formula; system; theory; remark; result
7 at.% F-doped silica glass (SiOF) modeled as Si36F8O68; one He atom, diffusion bottleneck of a single cell, in an Si8O8 ring, centered 2.41 Å from the closest atom of the guest-free glass, closest contact d(He–O) = 2.52 Å; rev-vdW-DF2 on r2SCAN+rVV10 geometries; "not checked against measurements; the glass is a bond-switching model"; "barrier to permeation (highest point of the easiest path through the glass, relative to the free gas) 0.09 eV; barrier to diffusion (highest point of the easiest path through the glass, relative to the lowest site) 0.14 eV"
regular-density glassy SiO2 (structure created by bond switching); one Kr atom, diffusion bottleneck of a single cell, in an Si8O8 ring, centered 2.04 Å from the closest atom of the guest-free glass, closest contact d(Kr–O) = 2.70 Å; r2SCAN on r2SCAN+rVV10 geometries; "the same calculation in r2SCAN+rVV10 missed its lab check on average over such films; the glass is a bond-switching model"; "barrier to permeation (highest point of the easiest path through the glass, relative to the free gas) 1.97 eV; barrier to diffusion (highest point of the easiest path through the glass, relative to the lowest site) 2.00 eV"
hydrogen-containing amorphous carbon (36 at.% H, cell formula C96H54); one triplet O2 molecule, bottleneck of a single cell, C23 ring, center 1.54 Å from nearest unperturbed host atom, min. contact O–H 2.02 Å; r2SCAN+rVV10; "not checked against measurements; the glass is a bond-switching model; the search can miss sites where the gas takes an electron or reacts; the top is approximate, as no saddle converged"; "barrier to permeation (highest point of the easiest path through the glass, relative to the free gas) 1.27 eV; barrier to diffusion (highest point of the easiest path through the glass, relative to the lowest site) 1.33 eV; zero-point correction to the barrier to permeation 0.04 eV"
ZrO2 (amorphous); one He atom, diffusion bottleneck of a single cell, in an Zr4O4 ring, centered 1.54 Å from the closest atom of the guest-free glass, closest contact d(He–O) = 1.93 Å; PBE0-D3(BJ) on r2SCAN+rVV10 geometries; "not checked against measurements; a learned potential made the glass; bonds of the glass change"; "barrier to permeation (highest point of the easiest path through the glass, relative to the free gas) 2.23 eV; barrier to diffusion (highest point of the easiest path through the glass, relative to the lowest site) 2.05 eV"
organosilicate glass (SiCOH) with two methyl groups to three Si (modelled as Si27C18O45H54); one H2O molecule, at one cell's bottleneck, centred 2 Å from the nearest atom of the undisturbed glass, closest contact H to H 2.08 Å; r2SCAN on r2SCAN+rVV10 geometries; "not checked against measurements; the glass is a bond-switching model; a lower path may be missing"; "barrier to permeation (highest point of the easiest path through the glass, relative to the free gas) 0.06 eV; barrier to diffusion (highest point of the easiest path through the glass, relative to the lowest site) 0.49 eV"
a-SiO2 with OH:Si = 1:6 (Si36O75H6 cell); one Ar atom, diffusion bottleneck of a single cell, in an Si12O12 ring, centered 2.28 Å from the closest atom of the guest-free glass, closest contact d(Ar–O) = 2.77 Å; r2SCAN on r2SCAN+rVV10 geometries; "not checked against measurements; the glass is a bond-switching model"; "barrier to permeation (highest point of the easiest path through the glass, relative to the free gas) 0.60 eV; barrier to diffusion (highest point of the easiest path through the glass, relative to the lowest site) 0.71 eV"
hydrogenated amorphous silicon carbonitride (SiCN:H) with 39% H (modelled as Si36N22C28H54); one HF molecule, at one cell's bottleneck, centred 1.35 Å from the nearest atom of the undisturbed glass, closest contact H to N 1.97 Å; r2SCAN+rVV10; "not checked against measurements; the glass is a bond-switching model; for the intact gas, which may also react with the glass; what the saddle joins is unconfirmed; the barrier is only a lower bound for its path; a lower path may be missing"; "barrier to permeation (highest point of the easiest path through the glass, relative to the free gas) 0.45 eV; barrier to diffusion (highest point of the easiest path through the glass, relative to the lowest site) 1.31 eV; zero-point correction to the barrier to permeation 0.07 eV"
GeS2 (amorphous); one H2 molecule, diffusion bottleneck of a single cell, in an Ge9S9 ring, centered 2.64 Å from the closest atom of the guest-free glass, closest contact d(H–S) = 2.81 Å; r2SCAN+rVV10; "not checked against measurements; a learned potential made the glass; one of the path's saddles is unconfirmed, so the barrier may be too low"; "barrier to permeation (highest point of the easiest path through the glass, relative to the free gas) 0.14 eV; barrier to diffusion (highest point of the easiest path through the glass, relative to the lowest site) 0.24 eV; zero-point correction to the barrier to permeation 0.06 eV"
amorphous Si40O70 (SiOₓ, x = 1.75); one Ar atom, diffusion bottleneck of a single cell, in an Si7O6 ring, centered 2.44 Å from the closest atom of the guest-free glass, closest contact d(Ar–O) = 2.71 Å; PBE0-D3(BJ) on r2SCAN+rVV10 geometries; "not checked against measurements; the glass is a bond-switching model"; "barrier to permeation (highest point of the easiest path through the glass, relative to the free gas) 0.74 eV; barrier to diffusion (highest point of the easiest path through the glass, relative to the lowest site) 0.97 eV"
methyl-terminated OSG (SiCOH) with Me/Si = 1.0 (Si22C22O33H66 cell); one NH3 molecule; rev-vdW-DF2 on r2SCAN+rVV10 geometries; "not checked against measurements; the glass is a bond-switching model; in some cells what the saddle joins is unconfirmed, or the barrier is only a lower bound for its path, or a lower path may be missing, or one of the path's saddles is unconfirmed, so the barrier may be too low, or the top is approximate, as no saddle converged, or the gas only turns or shifts at the saddle"; "barrier to permeation (highest point of the easiest path through the glass, relative to the free gas, median over 5 cells) 0.06 eV; barrier to diffusion (highest point of the easiest path through the glass, relative to the lowest site, median over 5 cells) 0.43 eV"
Si32P4O74 model of phosphosilicate glass with one phosphorus atom per eight silicon atoms; one H2 molecule; PBE0-D3(BJ) on r2SCAN+rVV10 geometries; "not checked against measurements; the glass is a bond-switching model"; "barrier to permeation (highest point of the easiest path through the glass, relative to the free gas, median over 5 cells) 0.33 eV; barrier to diffusion (highest point of the easiest path through the glass, relative to the lowest site, median over 5 cells) 0.48 eV"
amorphous Si3N4; one Ar atom, at one cell's bottleneck, in a ring of 6 Si and 6 N atoms, centred 1.08 Å from the nearest atom of the undisturbed glass, closest contact Ar to Si 2.13 Å; r2SCAN+rVV10; "not checked against measurements; a learned potential made the glass; bonds of the glass change"; "barrier to permeation (highest point of the easiest path through the glass, relative to the free gas) 7.15 eV; barrier to diffusion (highest point of the easiest path through the glass, relative to the lowest site) 6.19 eV; zero-point correction to the barrier to permeation 0.04 eV"
TiO2 (amorphous); one H2 molecule, diffusion bottleneck of a single cell, in an Ti5O5 ring, centered 1.64 Å from the closest atom of the guest-free glass, closest contact d(H–O) = 1.85 Å; r2SCAN on r2SCAN+rVV10 geometries; "not checked against measurements; a learned potential made the glass; for the intact gas, which may also react with the glass; a lower path may be missing"; "barrier to permeation (highest point of the easiest path through the glass, relative to the free gas) 1.83 eV; barrier to diffusion (highest point of the easiest path through the glass, relative to the lowest site) 1.69 eV"
hydrogenated amorphous silicon, with 10% H (modelled as H12Si108); one NH3 molecule; r2SCAN on r2SCAN+rVV10 geometries; "not checked against measurements; a learned potential made the glass; for the intact gas, which may also react with the glass; in some cells the gas only turns or shifts at the saddle, or the barrier is only a lower bound for its path, or a lower path may be missing, or the top is approximate, as no saddle converged, or what the saddle joins is unconfirmed, or another electronic state may be lower"; barrier to permeation (highest point of the easiest path through the glass, relative to the free gas, median over 5 cells) 2.87 eV
organosilicate glass (SiCOH) with 25% of its bridges as Si-CH2-Si (Si32C16O48H32 model); one triplet O2 molecule, at the diffusion bottleneck of one model cell, within a ring of 8 silicon, 2 carbon and 6 oxygen atoms, centred 1.67 Å from the nearest atom of the undistorted glass, with a closest contact of 2.32 Å between O and H; r2SCAN+rVV10; "not checked against measurements; the glass is a bond-switching model; the search can miss sites where the gas takes an electron or reacts"; "barrier to permeation (highest point of the easiest path through the glass, relative to the free gas) 0.37 eV; barrier to diffusion (highest point of the easiest path through the glass, relative to the lowest site) 0.66 eV; zero-point correction to the barrier to permeation 0.04 eV"
Si4O5N2 (amorphous); one Ne atom, closest guest–host pair Ne···O at 2.38 Å, in one cell's bottleneck, bounded by a ring of 6 Si, 3 N and 3 O and centred 2.05 Å from the nearest atom of the glass without the guest; PBE0-D3(BJ) on r2SCAN+rVV10 geometries; "not checked against measurements; a learned potential made the glass; the top is approximate, as no saddle converged"; "barrier to permeation (highest point of the easiest path through the glass, relative to the free gas) 0.64 eV; barrier to diffusion (highest point of the easiest path through the glass, relative to the lowest site) 0.74 eV"
organosilicate glass (SiCOH) with one methyl group to three Si (modelled as Si30C10O55H30); one Kr atom, at one cell's bottleneck, in a ring of 11 Si and 11 O atoms, centred 1.21 Å from the nearest atom of the undisturbed glass, closest contact Kr to H 2.64 Å; r2SCAN on r2SCAN+rVV10 geometries; "not checked against measurements; the glass is a bond-switching model"; "barrier to permeation (highest point of the easiest path through the glass, relative to the free gas) 1.03 eV; barrier to diffusion (highest point of the easiest path through the glass, relative to the lowest site) 1.07 eV"
amorphous Ta2O5; one H2 molecule, at one cell's bottleneck, in a ring of 5 Ta and 5 O atoms, centred 1.83 Å from the nearest atom of the undisturbed glass, closest contact H to O 2.14 Å; rev-vdW-DF2 on r2SCAN+rVV10 geometries; "not checked against measurements; a learned potential made the glass"; "barrier to permeation (highest point of the easiest path through the glass, relative to the free gas) 0.39 eV; barrier to diffusion (highest point of the easiest path through the glass, relative to the lowest site) 0.47 eV"
Ga2O3 (amorphous); one H2 molecule; r2SCAN+rVV10; "not checked against measurements; a learned potential made the glass; for the intact gas, which may also react with the glass"; "barrier to permeation (highest point of the easiest path through the glass, relative to the free gas, median over 5 cells) 1.80 eV; barrier to permeation with zero-point energy (highest point of the easiest path through the glass, relative to the free gas, median over 5 cells) 1.97 eV"
Si42C10O64 model of amorphous silicon oxycarbide containing 9 at.% carbon and no hydrogen; one NO molecule, closest guest–host pair N···O at 2.46 Å, in one cell's bottleneck, bounded by a ring of 10 Si, 1 C and 9 O and centred 2.35 Å from the nearest atom of the glass without the guest; r2SCAN+rVV10; "not checked against measurements; the glass is a bond-switching model; the search can miss sites where the gas takes an electron or reacts"; "barrier to permeation (highest point of the easiest path through the glass, relative to the free gas) 0.27 eV; barrier to diffusion (highest point of the easiest path through the glass, relative to the lowest site) 0.65 eV; zero-point correction to the barrier to permeation 0.05 eV"
a-SiN:H ([H] = 20 at.%, cell composition Si44N62H26); one HF molecule; r2SCAN on r2SCAN+rVV10 geometries; "not checked against measurements; the glass is a bond-switching model; for the intact gas, which may also react with the glass; may be too low, as a cell with no path isn't counted; in some cells one of the path's saddles is unconfirmed, so the barrier may be too low"; "barrier to permeation (highest point of the easiest path through the glass, relative to the free gas, median over 3 cells) 0.35 eV; barrier to diffusion (highest point of the easiest path through the glass, relative to the lowest site, median over 3 cells) 0.97 eV"
amorphous SiBCN network in which 8% of the atoms are hydrogen (simulation cell Si28B24N54C8H10); one HF molecule; rev-vdW-DF2 on r2SCAN+rVV10 geometries; "not checked against measurements; the glass is a bond-switching model; for the intact gas, which may also react with the glass; may be too low, as a cell with no path isn't counted; in some cells the gas reacts beyond the saddle"; "barrier to permeation (highest point of the easiest path through the glass, relative to the free gas, median over 3 cells) -0.07 eV; barrier to diffusion (highest point of the easiest path through the glass, relative to the lowest site, median over 3 cells) 0.75 eV"
a-BN (sp²); one Ar atom; rev-vdW-DF2 on r2SCAN+rVV10 geometries; "not checked against measurements; the glass is a bond-switching model; in some cells counted from a lower form of the glass, or one of the path's saddles is unconfirmed, so the barrier may be too low"; "barrier to permeation (highest point of the easiest path through the glass, relative to the free gas, median over 5 cells) 3.35 eV; barrier to diffusion (highest point of the easiest path through the glass, relative to the lowest site, median over 5 cells) 3.59 eV"
HfO2 (amorphous); one H2 molecule; r2SCAN on r2SCAN+rVV10 geometries; "not checked against measurements; a learned potential made the glass; for the intact gas, which may also react with the glass; in some cells the gas reacts beyond the saddle, or a lower path may be missing"; "barrier to permeation (highest point of the easiest path through the glass, relative to the free gas, median over 5 cells) 2.06 eV; barrier to diffusion (highest point of the easiest path through the glass, relative to the lowest site, median over 5 cells) 1.82 eV"